Computed values

r2SCAN gives B4 O7 Yb1 [Pmn2_1, no. 31] a calculated least direct gap with spin-orbit coupling of 1.69 eV. r²SCAN+rVV10 predicts that Ga1 Sb1 Te2 Y4 [P2/m, no. 10] has an elastic constant (C46) of 20.3 GPa. r2SCAN predicts that Sn1 Y1 Zr2 [Cmcm, no. 63] has a permittivity at 633 nm (ε1) of 4.1 and a permittivity at 633 nm (ε2) of 19. r2SCAN predicts that Ca1 Ge6 Ru4 [I-42m, no. 121] has a reflectance (450 nm) of 46 %, a reflectance (550 nm) of 43 %, a reflectance (633 nm) of 42 % and a reflectance (650 nm) of 42 %. r2SCAN predicts that Al1 B1 H3 Na1 O10 P2 [C2/c, no. 15] has a calculated least direct gap of 6.80 eV. r2SCAN predicts that Co1 Ga1 Ir1 Y2 [Imm2, no. 44] has a shear modulus of 41.8 GPa, a Young's modulus of 111 GPa, a Poisson ratio of 0.33, a density of 8.55 g/cm³, a hydrostatic bulk modulus of 110 GPa and a universal anisotropy index of 0.38. r²SCAN+rVV10 gives S2 Se4 V3 [P-6m2, no. 187] a states at the Fermi level of 0.071 per eV per atom. r2SCAN predicts that Sr3Pd2Cu4 [C2/m] has a mean interband ε2 from 800 to 2500 nm of 11. r2SCAN predicts that B1 C1 Ni1 Sc1 [P4/nmm, no. 129] has a states at the Fermi level of 0.17 per eV per atom. r2SCAN gives Ba3Au [Pnma] a net moment of 0.11 μB/atom. r²SCAN+rVV10 predicts that P8 Sr5 [C2/m, no. 12] has a mean Bader charge (Sr) of 1.44 e and a mean Bader charge (P) of -0.90 e. r2SCAN predicts that Sr3Ag2 [P4/mbm] has an absorption of a small sphere in water (400 to 700 nm) of 48 μm²/μm³ and an absorption of a small sphere in water (700 to 1350 nm) of 5.7 μm²/μm³.